DFT results

crystal, system, method, remark, saddle-point energy relative to the neutral site and H₂ at infinite separation [eV], formation energy of the final state from the neutral site and gas-phase H₂ [eV]
oxygen vacancy near the a-Hf₀.₅Zr₀.₅O₂/a-SiO₂ interface, "1.2 Å into the amorphous Hf0.5Zr0.5O2 from interface 1, total charge 0, reaction: the O vacancy + H2 → 2 H on its cations", HISS, one path at one site in one model; may include a change elsewhere in the stack; not checked against measurements, 0.79, -1.38